Computed values

Formula, Symmetry, Functional, Computed energy gap [eV]
CaGa2Se4 (calcium gallium selenide), Cccm, DD-RSH-CAM with spin-orbit coupling, 3.12
LaNiP, P63/mmc, HSE06, 0.00